DFT results

[r2SCAN+U] CaNi8Co3(PO4)8 (P1): shear modulus = 52 GPa, modulus of elasticity = 133 GPa
[HSE06] cubic AlLaO3 (#221), neutral oxygen monovacancy, μ_O at the O-rich limit: defect formation enthalpy ΔHf = 6.37 eV